Computed values

Task: estimate the PBEsol result for GaN with dual cation substitution by Ca (4.17%) and Hf (4.17%) in the layered-hexagonal (h-BN-type) phase, layers held planar (fully relaxed, single Ga44Ca2Hf2N48 SQS) (remark: not checked against measurements).
Answer: energy difference from the wurtzite phase, E − E_wurtzite 389.7 meV per formula unit

Task: estimate the r²SCAN result for Pbcn-phase HfO2 with Cd substituting 6.25% of the cations, compensated by O vacancies at 3.12% of O sites (fully relaxed, single Hf30Cd2O62 SQS) (remark: not checked against measurements).
Answer: energy difference from the polar Pca2_1 phase, E − E(Pca2_1) 72.7 meV per formula unit

Q: What does ωB97M-V//ωB97X-D3(BJ) give for gaseous MoBr2(CO)3 (name: dibromotricarbonylmolybdenum) (remark: a ground state's spin is unsure)?
A: The E_el(S = 1) − E_el(S = 0) is -0.08 eV.

Q: What does rev-vdW-DF2 give for the CH(ads) layer on Mo2N(001) (β phase, Mo/N-term.) (1.08 nm² of surface per periodic cell) (remark: the surface itself rearranges; lies above a mixture of thinner and denser layers in rev-vdW-DF2)?
A: The surface work function at 9.3 adsorbates/nm² is 3.89 eV and the average Bader charge per adsorbate at a coverage of 9.3 nm⁻² is -0.65 e.

Task: estimate the r2SCAN ΔSCF on r2SCAN+rVV10 geometries result for a C atom (bonded to H and 2 C; one of 5 alike) of intact adsorbed aniline on clean Cu(111) surface (adsorbed at a surface density of 1.14 × 10¹⁴ per cm²) (remark: not checked against measurements).
Answer: shift in carbon 1s binding energy, after addition of the substrate's work function before adsorption, from that of carbon bonded to H and 2 C in aniline vapour (1.39 and 1.40 Å from its non-hydrogen neighbours) -0.40 eV, initial-state part of the C 1s shift (relative to C bonded to H and 2 C in gaseous aniline, 1.39 and 1.40 Å from its heavy neighbours, after adding the adsorbate-free surface's work function) 1.96 eV and final-state (screening) part of the C 1s shift (relative to C bonded to H and 2 C in gaseous aniline, 1.39 and 1.40 Å from its heavy neighbours, after adding the adsorbate-free surface's work function) -2.36 eV

Q: What does r2SCAN+rVV10 give for a surface Al atom (bonded to 5 O; 0.7 Å below the adsorbate-free surface's top heavy atom) beside intact adsorbed MgCp2 on pristine α-Al2O3(0001) (adsorbed at a surface density of 0.73 × 10¹⁴ per cm²) (remark: partly dissociated, with a bond stretched by over 18%)?
A: The shortest Al–O bond length is 1.72 Å and the length of the longest aluminum–oxygen bond is 2.16 Å.

Q: What does B2GP-PLYP-D3(BJ)//ωB97X-D3(BJ) give for dissociative ionization of gaseous CF3COOH to CF3⁺ + HOCO + 2e⁻ by electron impact (parent molecule: trifluoroacetic acid) (remark: this method's mean absolute error is over its lab check's limit)?
A: The thermochemical threshold at 0 K is 12.82 eV.

Q: What does ωB97M-V//ωB97X-D3(BJ) give for the gas-phase reaction Hf(CH3)2Cp2 + HOSiH2OSiH2OH → Hf(OSiH2OSiH2OH)(CH3)Cp2 + CH4 (path: proton relay through the neighboring OH; second reactant: a molecular model of a pair of neighbouring silanols; surface modeled: silica)?
A: The Eckart tunneling correction factor for the highest transition state at 100 °C is 1.2, the Eckart tunneling correction factor for the highest transition state at 200 °C is 1.1, the Eckart tunneling correction factor for the highest transition state at 300 °C is 1.1 and the Eckart tunneling correction factor for the highest transition state at 400 °C is 1.

Task: estimate the PBEsol result for monoclinic (P21/c) HfO2 with Al on 6.25% of the cation sites and Nb on 6.25% of the cation sites (clamped to the polar phase's (001) plane at 0% biaxial strain, in its own lowest orientation, one quasi-random Hf28Al2Nb2O64 cell) (remark: not checked against measurements).
Answer: short lattice constant of the pseudocubic cell 4.980 Å, intermediate pseudocubic lattice parameter 5.230 Å and longest pseudocubic lattice parameter 5.231 Å

Q: What does B2GP-PLYP-D3(BJ)//ωB97X-D3(BJ) give for dissociative electron ionisation of an isolated WO2H2 molecule into W(O)H2⁺, atomic oxygen and 2 outgoing electrons (remark: not checked against measurements)?
A: The thermochemical threshold at 0 K is 15.93 eV.

Task: estimate the transition-state theory on r2SCAN+rVV10 result for tricarbonyl(trimethylenemethane)ruthenium adsorbed on a full inhibitor layer of (dimethylamino)trimethylsilane (bound by SiMe3(NMe2) → SiC5H14N* + ½ H2; 0.9 per nm²) on unpassivated (010)-oriented NiSi (Pnma axes, with b the smallest lattice constant) (cell footprint 1.13 nm²) (remark: not checked against measurements; the slab has a lower form; with estimated vibrations).
Answer: Arrhenius activation energy of molecular desorption at 250 °C 1.17 eV, log10 of the pre-exponential factor for molecular desorption in s⁻¹ at 250 °C 19.7, 150 °C rate constant for desorption as the intact molecule, as log10(k/s⁻¹) 5.8, 250 °C rate constant for desorption as the intact molecule, as log10(k/s⁻¹) 8.4 and 350 °C rate constant for desorption as the intact molecule, as log10(k/s⁻¹) 10.2

Q: What does PBE0-D3(BJ)/SMD//B3LYP-D4 give for the aqueous oxidation of the Si-Ge bond of SiH(SiH3)2-GeH3 (a cluster model of SiGe) by HO2⁻ (3 further explicit waters, etchant at 1 mol/L, multistep oxidation) (remark: this method missed its lab check)?
A: The ΔG_RC relative to isolated reactants (T = 25 °C) is 31.0 kJ mol⁻¹, the ΔG of TS1 for Si-O bond formation at 25 °C with respect to the separate reactants is 41.3 kJ mol⁻¹, the ΔG of the adduct intermediate with respect to the separate reactants at 25 °C is 18.7 kJ mol⁻¹, the Gibbs free energy of TS2 (Ge–O bond formation, Si–Ge and O–O bond cleavage, H transfer) relative to the separated reactants at 25 °C is 46.0 kJ mol⁻¹ and the G_rel of the product complex (25 °C, reference: infinitely separated reactants) is -384.0 kJ mol⁻¹.

Task: estimate the PBEsol on rescaled r2SCAN geometries result for a free-standing 1.1 nm thick (100) film of Mo [Im-3m] (7 atomic layers, with 10.1 H atoms/nm² adsorbed in an ordered layer on the top face, 300 K, current along [001]) (remark: not checked against measurements; for the clean film: functionals differ widely on its moments).
Answer: ballistic conductance relative to the clean film along the same crystal direction 0.858

Task: estimate the optB88-vdW//rev-vdW-DF2 result for the reaction Co(acac)3(g) + 2/3 Si3H8(g) → CoSi2(s) + 2 CH3CCH(g) + 3 CH2CO(g) + 3 CO(g) + 37/6 H2(g) (acac: acetylacetonate) (remark: this method missed its lab check, putting depositions too far uphill).
Answer: reaction energy without zero-point or thermal corrections 11.86 eV, free energy of reaction, ΔG_r, at 200 °C and a partial pressure of 1 bar for each gas 1.50 eV, free energy of reaction, ΔG_r, at 300 °C and a partial pressure of 1 bar for each gas -0.33 eV and free energy of reaction, ΔG_r, at 400 °C and a partial pressure of 1 bar for each gas -2.16 eV

Task: estimate the ωB97M-V without VV10//ωB97X-D3(BJ) result for gaseous Si(O)HMe (name: hydrido(methyl)oxosilicon) (remark: not checked against measurements).
Answer: mean static electronic polarizability ⟨α⟩ 6.23 Å^3

Task: estimate the ωB97M-V/SMD//B3LYP-D4 with 12 explicit outer waters plus a DLPNO-CCSD(T) correction found without them result for the aqueous equilibrium [SbCl2(OH)(H2O)] + Cl⁻ + H⁺ ⇌ [SbCl3(H2O)] + H2O (remark: not checked against measurements, and ωB97M-V/SMD's mean absolute error on binding constants is 1.8 log units).
Answer: log10(K_eq) at T = 25 °C -0.6

Task: estimate the ωB97M-V//PBE0-D3(BJ) in PySCF result for the gas-phase reaction Cu(nacnac)(PF3) → Cu(nacnac) + PF3 (nacnac: N,N'-dimethyl-2,4-pentanediiminato) (remark: this method missed its lab check).
Answer: BDE_298 105.1 kJ mol⁻¹

Task: estimate the rev-vdW-DF2 result for tungsten adatom layer on the silicon-terminated (112) surface of the tetragonal polymorph of WSi2 (1.24 nm² of surface per periodic cell) (remark: not checked against measurements; the surface itself rearranges; at best metastable in rev-vdW-DF2; lies above a mixture of thinner and denser layers in rev-vdW-DF2).
Answer: mean formation energy per adsorbate at 6.4 per nm², against W(s) 1.10 eV

Q: What does rev-vdW-DF2//r2SCAN+rVV10 give for the etch step (*Si)GeH2Cl + HCl(g) → *SiH + GeH2Cl2(g) (HCl breaking the last Ge-Si back bond) on Si(111) with a single hydrogen atom chemisorbed on each first-layer silicon atom (computational cell spanning 1.15 nm² in the surface plane) (remark: not checked against measurements)?
A: The energy change on adsorption of the intact reactant (negative if bound) is -0.27 eV, the net energy change from isolated reactants to isolated products is -0.10 eV, the relative energy of the adsorbed product state (separated reactants = 0) is -0.34 eV and the energy required to desorb the volatile reaction product is 0.23 eV.

Task: estimate the B3LYP-D4/C-PCM result for the aqueous Si(OH)F2-CH2SiH3 + HF2⁻ reaction (Si-C bond broken, SiC or SiCO cluster model) (extra explicit waters: 3, etchant: 1 M, mechanism: associative) (remark: this method missed its lab check; B3LYP-D4 and ωB97M-V disagree, so the saddle may be misplaced).
Answer: free energy difference at 25 °C between the two points that fix the ωB97M-V barrier (upper minus lower) 144.1 kJ mol⁻¹

Task: estimate the B2GP-PLYP-D3(BJ)//ωB97X-D3(BJ) result for the gas-phase dissociative electron attachment e⁻ + SnMe3(NMe2) → SnMe3⁻ + NMe2 (remark: not checked against measurements).
Answer: thermochemical threshold at 0 K 1.18 eV

Q: What does transition-state theory on r2SCAN+rVV10 give for the reaction Si-N + H2 → Si-H + H-N of one molecule with one Si-N bond in hydrogenated amorphous SiCN with 39 atomic percent hydrogen (simulated as Si36N22C28H54) (one typical 1.77 Å Si–N bond, bonded neighbours: 1 N and 3 C for the target Si, 3 Si for the outgoing N, whose back-bonds lie at 113° and 119° to the bond) (remark: not checked against measurements; the glass is a bond-switching model; may be several orders of magnitude too high; the highest of 2 saddles; no tunnelling or back reaction)?
A: The base-10 logarithm of the unimolecular rate constant in s⁻¹ for reaction of the pre-reactive complex at 25 °C is -36.7 and the log10 of the reaction rate per bond in s⁻¹ at 25 °C, in equilibrium with the gas at 1 bar is -38.9.

Q: What does transition-state theory on HSE06-D3(BJ)//r2SCAN+rVV10 give for the reaction O-[C6H11]* + HfCl4 → O-HfCl3* + [C6H11]Cl at a full inhibitor layer of 3-hexyne (bound by hexyne + H* → C6H11*; 2.8 per nm²), less one molecule per cell, on Cu2O(100) with 5.6×10¹⁴ cm⁻² bridging OH (copper native oxide model) (in-plane cell area 1.43 nm², pressure of the gas 10 Pa) (remark: not checked against measurements; a higher saddle may lie on the way; a surface atom is drawn up, over an unknown barrier; an unconfirmed saddle; other bonds change too; with estimated vibrations)?
A: The common logarithm of the net per-site reaction rate in s⁻¹ at 150 °C, competition from other reactions ignored is -32.1, the common logarithm of the net per-site reaction rate in s⁻¹ at 250 °C, competition from other reactions ignored is -24.8 and the common logarithm of the net per-site reaction rate in s⁻¹ at 350 °C, competition from other reactions ignored is -20.8.

Task: estimate the transition-state theory on ωB97M-V//PBE0-D3(BJ) result for the gas-phase reaction SiCl3(NEt2) → SiHCl3 + EtN=CHMe (remark: not checked against measurements).
Answer: log10 k∞ (s⁻¹) at 200 °C -18.7, log10 k∞ (s⁻¹) at 300 °C -13.1 and log10 k∞ (s⁻¹) at 400 °C -9.2